{"formula": "La2HgO2Te2", "sg": "P4_2/nmc, no. 137", "xc": "HSE06", "volume [Å³ per atom]": 25.1}
{"formula": "MgWSiN4", "sg": "I-4, no. 82", "xc": "HSE06", "calculated least direct gap [eV]": 3.76, "calculated band gap with spin-orbit coupling [eV]": 3.57}
{"formula": "Bi2Ge3Se6", "sg": "C2/m, no. 12", "xc": "r²SCAN+D4", "net moment [μB per atom]": 0.00}
{"formula": "perovskite CaRhO3", "sg": "Pnma, no. 62", "xc": "r2SCAN", "mean surface energy of the equilibrium shape [J/m²]": 1.45, "flatness of the equilibrium shape": 1.01, "elongation of the equilibrium shape": 1.01, "sphericity of the equilibrium shape": 0.96, "formation energy of a 5 nm particle [eV per atom]": -1.766}
{"formula": "V2O5·3H2O", "sg": "P1, no. 1", "xc": "r²SCAN+rVV10", "shear modulus [GPa]": 18, "Young's modulus [GPa]": 47}
{"formula": "IrPt", "sg": "P4/nmm, no. 129", "xc": "revTPSS", "energy of formation [eV per atom]": 0.02}
{"formula": "HoPaO4", "sg": "I4_1/amd, no. 141", "xc": "r2SCAN", "remark": "4f moments left out", "net moment [μB per atom]": 0.00}
{"formula": "AlSi4C4N", "sg": "R3m", "xc": "r²SCAN+rVV10", "net moment [μB per atom]": 0.00}
{"formula": "(10-17)-oriented ordered Sn0.5Ge0.5Se surface", "sg": "R3m, no. 160", "xc": "r²SCAN+rVV10", "surface energy [J/m²]": 0.34}
{"formula": "V4Si4SbAs3", "sg": "P4mm", "case": "(001) surface", "xc": "r2SCAN", "surface energy [J/m²]": 0.91}
{"formula": "Ga23SbB8N32", "sg": "P1, no. 1", "xc": "HSE06", "calculated band gap with spin-orbit coupling [eV]": 2.12, "density [g/cm³]": 5.55, "energy above competing phases [meV/atom]": 260}
{"formula": "Ag35Se", "sg": "P-6m2", "case": "(10-10) surface", "xc": "r2SCAN", "surface energy [J/m²]": 0.85}